DFT results

| Compound | Symmetry | System | Theory | Remark | Result |
|---|---|---|---|---|---|
| (Be, Ge)-codoped w-GaN with Be on 8.33% and Ge on 8.33% of cation sites | - | cell and ions relaxed to zero stress, single Ga₄₀Be₄Ge₄N₄₈ SQS cell | r2SCAN+rVV10 | - | effective coordination number of nitrogen 3.9; average length of bonds to N 1.920 Å |
| an O vacancy in a stack of monoclinic HfO2(010) between W(110) electrodes with 5.6 more O per nm² | - | 9.1 Å from the electrode's outer plane at interface 2, in the monoclinic HfO2, at a site bonded to 3 Hf, 9.4×10¹³ per cm² | HSE06 hybrid DFT | one site in one model; not checked against measurements | formation energy at the metal gate Fermi level, chemical potential from O₂ molecules 6.50 eV; energy change on transferring O from this site to an interstitial site within the gate metal (negative if favorable) 7.05 eV; relocation energy of oxygen from this site to the nearest interface (negative if favorable) 2.84 eV |
| TiSi | Pnma, orthorhombic | O at an interstitial site (Oᵢ) | RPBE + defect scattering theory | not checked against measurements; only the initial slope, as a whole at.% may add far less | direction-averaged residual resistivity per atomic percent in the dilute limit 43.5 μΩ cm per at.% |
| wurtzite ZnO | P6₃mc, hexagonal | vacancy–Sn defect pair (Va_Zn–Sn_Zn), charge +2, spin 1, about Cs symmetry, nucleus: O with 4 Zn at 1.95 to 1.99 Å, 3.02 Å from the atom with the most spin, mean of 2 alike | r2SCAN on HSE06 geometries | in a test radical the isotropic part was over 25% off the all-electron value | a_iso(¹⁷O) -2.35 MHz; electron–nuclear dipolar coupling constant T for ¹⁷O (A∥ = A_iso + 2T) -3.67 MHz |
| a-SiO₂/a-InGaZnO₄ interface with a nearby oxygen vacancy | - | 2.2 Å into the amorphous InGaZnO4 from interface 2, total charge 0, reaction: the O vacancy + H2 → 2 H on its cations | HISS | one path at one site in one model; the products have a lower arrangement; not checked against measurements | relative energy of the final state (zero: separated neutral site and H₂ gas molecule) 0.14 eV |
| HfZrO₄ | Pc, monoclinic | Si–Al defect pair (Si_Hf–Al_Zr), polar orthorhombic phase, Hf and Zr in alternate (001) planes, charge -1, atom: Al with 6 O at 1.90 to 2.10 Å, part of the defect | PBEsol ΔSCF on r2SCAN geometries | such values missed their lab check, which had only other elements | Al 2p core-level shift with respect to Al_Hf in the -1 charge state -0.16 eV |
| S at the Σ3 (110) twist grain boundary in bcc Mo | - | substituting for Mo 1.1 Å from the boundary plane, one solute atom per 0.84 nm² | r2SCAN meta-GGA | this method missed its lab check | segregation energy ΔE_seg from a bulk Mo substitutional site (negative if bound) -0.09 eV |
| surface reaction CCCC(ad) → 2 C2(ad) on the Si-terminated (011) face of IrSi (lattice constants b < a < c) | - | - | rev-vdW-DF2 | - | d(C–C) at the saddle point for the bond being cleaved 2.21 Å; abs(ν_imag) at the TS, rigid slab 429 1/cm; Bader charge on the adsorbate in the transition state (net) -2.03 e; zero-point energy contribution to the forward activation barrier -0.07 eV |
| aqueous cleavage of the Si-N bond of Si(NH2)2(OH)-NHSiH3 (a cluster model of silicon nitride) by water (helped by acetic acid) | - | 1 M etchant, 3 more waters treated explicitly, associative channel | PBE0-D3(BJ)/SMD//B3LYP-D4 | this method missed its lab check; the change with temperature is unreliable; probably overstates the barrier, as another protonated group would leave first; ωB97M-V's Si-N barriers are far below those from measured etch rates | log10 of the Eyring rate constant per bond (s⁻¹) at 80 °C and 1 M etchant 6.1 |
| reaction Ni(EtCp)2(g) + 2 SiH4(g) → NiSi2(s) + 2 cyclo[C(CCH2)CHCHCHCH](g) + 7 H2(g) | - | - | rev-vdW-DF2 | this method missed its lab check, putting depositions too far uphill | reaction energy without zero-point or thermal corrections 3.81 eV; reaction free energy ΔG(T = 200 °C, pi = 1 bar for each gas) -0.66 eV; reaction free energy ΔG(T = 300 °C, pi = 1 bar for each gas) -1.41 eV; reaction free energy ΔG(T = 400 °C, pi = 1 bar for each gas) -2.17 eV |
| reactant complex of the gas-phase ligand exchange Ru(Me-amd)2(CO)2 + SiH2Cl2 → Ru(Me-amd)Cl(CO)2 + SiH2ClN(C(CH3)(NCH3))(CH3) | - | singlet; Me-amd: N,N'-dimethylacetamidinate | PBE0-D3(BJ)//ωB97X-D3(BJ) | not checked against measurements | 298 K enthalpy referenced to the isolated reactants -45.2 kJ/mol |
| cubic InAs | F-43m, cubic | Rh replacing In (Rh_In) | r2SCAN+rVV10 with HSE06 band edges | spin-orbit coupling matters here, and is left out; less sure for a partly filled d or f shell; a lower state may be missing; this method missed its lab check | (0/+) defect level above the top of the valence band 0.39 eV; (0/+) defect level below the bottom of the conduction band 0.04 eV |